crystal  system  theory  remark  Ru 3d5/2 BE (vs. E_F, one-point calibration to experiment) [eV]  XPS chemical shift of Ru 3d5/2 from the substrate component [eV]
clean Ru(0001)  surface Ru atom (bonded to 9 Ru, and to O and C of the adsorbate; level with the adsorbate-free surface's top heavy atom; one of 2 alike) beside intact adsorbed RuCpEt(CO)2, adsorbate coverage of 0.99 per nm²  PBEsol ΔSCF on r²SCAN+rVV10 geometries  its lab check passed, but had no case like this; at best metastable, as a reacted form is lower  279.90  -0.09